[HSE12s+SOC] Bi2AsS (11-20) surface (R-3m), 6.0-Å-thick slab (remark: doubtful: it includes the strain energy of another functional's geometry): surface energy = 0.43 J/m²
[PBEsol] Zn3AuPt2Y3 (P-62m): bulk modulus = 109 GPa
[OFR2] In4MnMgSe8 (R3m), substitutional Bi impurity at the Se site (next to 3 In and 1 Mg), on 1 of 16 sublattice sites (remark: not the ground state): density of states within about 0.4 eV of the Fermi level = 0.223 states/eV per atom, spin polarisation near the Fermi level = 47.45 %, net spin moment of the cell = 9.274 μB, largest spin moment on one atom = 4.322 μB
[r2SCAN] Cu5Pd5Y2 (Pmmm), substitutional Pt impurity at the Pd site (next to 4 Cu, 5 Pd and 3 Y), on 1 of 10 sublattice sites: density of states within about 0.4 eV of the Fermi level = 0.312 states/eV per atom